First-principles data

compound; space group; functional; energy of formation [eV per atom]
orthorhombic VSbP; Immm, orthorhombic; r²SCAN+rVV10; -0.54
triclinic Au2WSiTe5; P-1, triclinic; r²SCAN+rVV10; -0.02
monoclinic Cs9(CN)2Cl7; Cm, monoclinic; r2SCAN; -1.68
triclinic Hg4SiO4; P-1, triclinic; r²SCAN+rVV10; -1.22
monoclinic Cu2GeO5; Pm, monoclinic; r2SCAN; -1.04
monoclinic PtN2O7; Pc, monoclinic; r²SCAN+rVV10; -0.31
rhombohedral NiAlSb; R-3m, rhombohedral; r²SCAN+rVV10; -0.30
orthorhombic In2MoO6; Pbcn, orthorhombic; r2SCAN; -1.92
tetragonal CuMg2AlTe4; I-42m, tetragonal; r²SCAN+rVV10; -0.69
orthorhombic CsK2LiGe4; Pnma, orthorhombic; r2SCAN; -0.34
monoclinic ZrTi3CrMn3Fe4; Cm, monoclinic; r2SCAN; -0.15
Ho2CrO2S4; Immm; r²SCAN+rVV10; -2.04
Ru4C; Cmmm; r2SCAN; 0.24
cubic W5O12; P2_13, cubic; r²SCAN+U; -2.02
ReN; Pm-3m; r2SCAN; -0.05
monoclinic Au2Sc2SnS4; Pm, monoclinic; r²SCAN+rVV10; -1.19
AlMo2N5; P-1; r2SCAN; -0.69
Ni2SnO4; Cmmm; r²SCAN+U; -1.41
Sc4Ni2In3Si; Amm2; r2SCAN; -0.62
Cu6Tc5O16; C2; r²SCAN+U+rVV10; -1.10
tetragonal Mn2P (dimanganese phosphide); P4/nmm, tetragonal; r2SCAN; -0.55
monoclinic LaY2P3; C2/m, monoclinic; r²SCAN+rVV10; -1.84
orthorhombic FeIn2SiSe6; P2_12_12, orthorhombic; r²SCAN+rVV10; -0.55
cubic Cs3BiTe3; P2_13, cubic; r²SCAN+rVV10; -0.99
orthorhombic SrCoO2F; Imma, orthorhombic; r²SCAN+U; -2.38
trigonal Ni2MoSe5; P312, trigonal; r²SCAN+rVV10; -0.43
hexagonal NbWS5; P6_3mc, hexagonal; r²SCAN+rVV10; -0.74
cubic Os2TaAl; Fm-3m, cubic; r2SCAN; -0.65
Mg7Mo2O10; C2; r²SCAN+U; -2.64
hexagonal Pr7Pt3; P6_3mc, hexagonal; r2SCAN; -0.80
triclinic SrWBS5; P-1, triclinic; r2SCAN; -1.09
RbDy2AlO5; P2; r2SCAN; -3.33